Computed values

## monoclinic HfO2, Si-Ta pair (Si_Hf–Ta_Hf), charge 0, spin 1/2, about C1 symmetry, nucleus: Si with 3 O at 1.67 to 1.70 Å, part of the defect and with the most spin
r²SCAN on HSE06 geometries results
spin density integrated over the atom's Voronoi cell: 0.603 electrons